Calculations on a two-atom system of uncharged Li and Lu in free space (energies in the center-of-mass system, classical scattering by the repulsive branch of the lowest state identified) with scalar-relativistic MP2 (remark: not checked against measurements) yield a momentum-transfer cross section at 100 eV of 2.11 Å², a momentum-transfer cross section at 300 eV of 1.11 Å², a momentum-transfer cross section at 1000 eV of 0.500 Å² and a momentum-transfer cross section at 3000 eV of 0.213 Å².
Calculations on an In atom (with a share of the trapped electrons; neighbours O at 2.10, 2.26, 2.31, 2.42 and 2.53 Å; nearest metal Zn at 2.70 Å; 2.94 Å from the defect) at interstitial H (charge -1; as a hydroxyl; nearest metals Zn at 2.5 Å, In at 2.9 Å, Ga at 3.3 Å, Ga at 3.4 Å and Zn at 3.6 Å) in underdense amorphous InGaZnO$_{4}$ of density 4.75 g/cm³ with r²SCAN (remark: a learned potential made the glass; it may ionize in a larger cell; metals trap two of the electrons, and in HSE06 such forms are almost never as stable as charge +1) yield a s-electron gain inside the atomic sphere vs. the same atom with no defect of 0.12.
With r²SCAN+rVV10, we obtain for t-phase Hf$_{0.5}$Zr$_{0.5}$O$_{2}$ (space group P42/nmc) with 12.5 cation% Ce (on a (111) polar-phase template at 0% epitaxial strain, in its own energetically favored orientation, one Hf$_{14}$Zr$_{14}$Ce$_{4}$O$_{64}$ quasirandom configuration) (remark: the tetragonal cell is distorted, and is tetragonal only on average) a CN_eff(O) of 3.3 and a mean O bond length of 2.161 Å.
With r²SCAN+rVV10, we obtain for the reaction AsH2C(CH3)3(g) → AsHC(CH3)3* + H* (dissociative adsorption) at neighbouring atoms of two dimers in one row (bare Si and bare Si) on hydrogen-passivated (2×1) reconstruction of the silicon (001) surface, outside the reaction site (2.36 nm² simulation cell) (remark: not checked against measurements) an adsorption energy before reaction, E(adsorbed) − E(separated) of -1.19 eV and a product energy referenced to the separated reactants of -2.82 eV.
With DD-PBE0 on HSE06 geometries, we obtain for the $\mathrm{V_{N}}$–$\mathrm{C_{N}}$ pair in 2H-AlN (charge +1, spin 1/2, about Cs symmetry, nucleus: Al with 4 N at 1.87 to 1.91 Å, 2.98 Å from the atom with the most spin, mean of 2 alike) (remark: rough, as it's sensitive to the k-mesh; the isotropic part lacks core polarization) an a$_{iso}$(²⁷Al) of 8.74 MHz and a b(²⁷Al) = (A$_{∥}$ − A$_{iso}$)/2 of 0.57 MHz.
Calculations on the etch step HCl(g) → Cl (on 1 Mo) + H (on 2 Mo) (HCl splitting its H-Cl bond, starting over Mo and S) on monolayer MoS2, with one top S in 16 missing (1.40 nm² cell) with RPBE//r²SCAN+rVV10 (remark: not checked against measurements) yield an E(TS) − E(adsorbed state) of 1.01 eV, a TS energy relative to separated reactants of 1.12 eV, a reverse activation energy of 0.35 eV and an overall barrier height, max(E$_{j}$ − E$_{i}$) for state j after state i of 1.12 eV.
Calculations on gas-phase Ni–O bond cleavage in NiO⁻ yielding Ni⁻ + O with ωB97M-V//ωB97X-D3(BJ) (remark: not checked against measurements; the double hybrid and the other functionals disagree; a ground state's spin is unsure) yield an energy of dissociation at 0 K of 3.96 eV.
Calculations on C on Si's site in TiSi2 in Fddd (with a the shortest axis and c the longest) with LAK + defect scattering theory (remark: not checked against measurements; another form has nearly the same energy) yield an isotropic average of the dilute-limit defect resistivity per at.% of 7.72 μΩ cm per at.%.
Calculations on the gas-phase reaction CH2CHCCH → CHCCCH + H2 with rev-vdW-DF2//PBE0-D3(BJ) (remark: not checked against measurements) yield a reaction enthalpy at 298 K of 161.1 kJ/mol.
With r²SCAN-D4//ωB97X-D3(BJ), we obtain for the gas-phase ion-pair formation e⁻ + Si(CF3)Cl2 → Si(CF3)Cl⁺ + Cl⁻ + e⁻ (remark: not checked against measurements) an E$_{th}$ (thermochemical, 0 K) of 9.18 eV.
With rev-vdW-DF2, we obtain for dissociation of adsorbed CH$_{3}$C into CH$_{2}$C* and H* on Al-terminated Al$_{3}$Ta(110) (remark: this method missed its lab check) an activation barrier relative to the adsorbed reactant of 1.18 eV.
With DFT-LDA, we obtain for rock-salt MgO with 2 Sr for Mg in 16 formula units (one quasi-random cell, stress-free, space group Fmmm, pseudocubic axes a ≤ b ≤ c, single domain at 0 K and fixed strain) (remark: the same calculation in r2SCAN+rVV10 missed its lab check; r2SCAN+rVV10 misses the rise in permittivity seen in real (Be,Mg)O films) a lowest principal value of the static dielectric constant κ of 14.2, an intermediate principal component of the diagonalized static dielectric tensor of 17.1 and a largest principal zero-frequency dielectric constant of 18.5.
Calculations on the reaction Hf(NMe2)4 → Hf(NMe2)3* + NMe2* (dissociative adsorption) on bare rutile TiO2(110) (1.15 nm² simulation cell) with r²SCAN+rVV10 (remark: this method missed its lab check on barriers; no saddle was found; sensitive to the slab's thickness; the barrier from the intact adsorbed state is unknown) yield an E$_{a}$ from the start of the path of 0.00 eV.
Calculations on the reaction OH* + HCOOH → O2CH* + H2O on methylated amorphous SiO2 (a model of SiOCH), with 2.8 Si-CH3 and 1.4 OH per nm² (1.45 nm² cell, gas at 10 Pa) with transition-state theory on ωB97M-V//r²SCAN+rVV10 (remark: r2SCAN+rVV10 missed its lab check on sticking probabilities; one patch of a glass that a learned potential made; the saddle covers only part of the step; the slab may have a lower form) yield a log10 of the site-normalised net rate (s⁻¹) at 150 °C, parallel reactions not considered of -4.2, a log10 of the site-normalised net rate (s⁻¹) at 250 °C, parallel reactions not considered of -3.6, a log10 of the site-normalised net rate (s⁻¹) at 350 °C, parallel reactions not considered of -3.1 and a log10 of the site-normalised net rate (s⁻¹) at 450 °C, parallel reactions not considered of -2.8.
Calculations on the gas-phase reaction BHCl2 → BCl + HCl with ωB97M-V//PBE0-D3(BJ) (remark: this method missed its lab check on main-group barriers) yield an activation enthalpy of an individual reaction step at 298 K of 360.9 kJ/mol.
Calculations on polar orthorhombic (Pca21) ZrO2 with uncompensated vacancies on 6.25% of the O sites (stress-free, Zr32O60 cell, lowest unconstrained path found for polarization reversal in 32 formula units) with HSE06 on r²SCAN+rVV10 geometries (remark: not checked against measurements; the saddle is unconfirmed; its saddle is one of uniform reversal; a path that begins at a vacancy wasn't tried) yield a barrier height for polarization switching of 37.2 meV per formula unit.